When La2Mn2Si2N in C2/m is calculated with r2SCAN, the maximum on-site magnetic moment is 3.02 Bohr magnetons, the magnetisation μ0M is 0.00 T, the absolute DOS spin polarization at EF is 0.00 % and the lowest energy among non-FM spin configurations, referenced to FM is -138 meV per magnetic atom.

When Fe4HfTa in P-3m1, no. 164 is calculated with r2SCAN+rVV10, the maximum on-site magnetic moment is 2.55 Bohr magnetons, the magnetisation μ0M is 1.10 T, the absolute DOS spin polarization at EF is 32 % and the lowest energy among non-FM spin configurations, referenced to FM is 19 meV per magnetic atom.

When Al9Fe2 in P2_1/c, no. 14 is calculated with r2SCAN (remark: the magnetic order is undecided), the maximum on-site magnetic moment is 0.44 Bohr magnetons, the magnetisation μ0M is 0.06 T, the absolute DOS spin polarization at EF is 17 % and the lowest energy among non-FM spin configurations, referenced to FM is 4 meV per magnetic atom.

When O3Rb in P2_1/c, no. 14 is calculated with r2SCAN+U, the maximum on-site magnetic moment is 0.29 Bohr magnetons, the magnetisation μ0M is 0.00 T and the lowest energy among non-FM spin configurations, referenced to FM is -1 meV per magnetic atom.

We ran r2SCAN on O6OsSr2Zn in P2_1/c, no. 14 and found that its maximum on-site magnetic moment is 0.90 Bohr magnetons, its magnetisation μ0M is 0.19 T, its absolute DOS spin polarization at EF is 100 % and its lowest energy among non-FM spin configurations, referenced to FM is 14 meV per magnetic atom.

When UNiGe in Pnma is calculated with r2SCAN, the maximum on-site magnetic moment is 2.14 Bohr magnetons, the magnetisation μ0M is 0.00 T, the absolute DOS spin polarization at EF is 0.00 % and the lowest energy among non-FM spin configurations, referenced to FM is -45 meV per magnetic atom.

We ran r2SCAN+rVV10 on anti-PbO-type CoSe and found that its maximum on-site magnetic moment is 1.62 Bohr magnetons, its magnetisation μ0M is 0.00 T, its absolute DOS spin polarization at EF is 0.00 % and its lowest energy among non-FM spin configurations, referenced to FM is -55 meV per magnetic atom.

We ran r2SCAN on CoMn3 in Cmcm, no. 63 and found that its maximum on-site magnetic moment is 3.59 Bohr magnetons, its magnetisation μ0M is 1.01 T, its absolute DOS spin polarization at EF is 6 % and its lowest energy among non-FM spin configurations, referenced to FM is -245 meV per magnetic atom.

We ran r2SCAN+U on Al2O5V in C2/c, no. 15 and found that its maximum on-site magnetic moment is 0.80 Bohr magnetons, its magnetisation μ0M is 0.00 T and its lowest energy among non-FM spin configurations, referenced to FM is -2 meV per magnetic atom.

When Fe3Pb in Pmmn, no. 59 is calculated with r2SCAN, the maximum on-site magnetic moment is 2.93 Bohr magnetons, the magnetisation μ0M is 1.58 T and the absolute DOS spin polarization at EF is 44 %.

When ScTiSn in I4/mmm is calculated with r2SCAN, the maximum on-site magnetic moment is 1.07 Bohr magnetons, the magnetisation μ0M is 0.31 T, the absolute DOS spin polarization at EF is 51 % and the lowest energy among non-FM spin configurations, referenced to FM is 31 meV per magnetic atom.

When Ba2In in Pnma, no. 62 is calculated with r2SCAN+rVV10 (remark: the magnetic order is undecided), the maximum on-site magnetic moment is 0.09 Bohr magnetons, the magnetisation μ0M is 0.03 T and the absolute DOS spin polarization at EF is 12 %.